The recoil ejection of Cu from the surface of initially clean Cu(111) surface with H at a coverage of 6.1 × 10¹⁴ cm⁻² (kick along the outward normal to the Cu atom, which has 9 Cu-Cu and 2 Cu-H bonds to the surface and lies 0.94 Å below the highest atom, 0.66 nm² cell at 0 K) was studied in r2SCAN molecular dynamics (remark: this method missed its lab check on differences between elements' cohesive energies; may be off, as the trajectory didn't conserve energy well; it probably has to squeeze past another atom; from the kinematics of one elastic head-on hit from behind, so not a sputtering threshold), where its minimum He ion energy to give the threshold recoil equals 23.3 eV, its minimum Ne ion energy to give the threshold recoil equals 7.09 eV, its minimum Ar ion energy to give the threshold recoil equals 5.47 eV, its minimum Kr ion energy to give the threshold recoil equals 5.28 eV, its minimum Xe ion energy to give the threshold recoil equals 5.90 eV and its minimum electron energy to give the threshold recoil equals 133 keV.